DFT results

With r2SCAN meta-GGA, we obtain for Au2Ni2SnSb (I4mm) a density of states within about 0.2 eV of the Fermi level of 0.625 states/eV per atom.